DFT results

Al4CuNi2Co (space group Pmmm, No. 47) was studied in optB88-vdW, where its near-Fermi-level density of states (DOS, window half-width ≈ 0.2 eV) equals 0.482 states/eV per atom.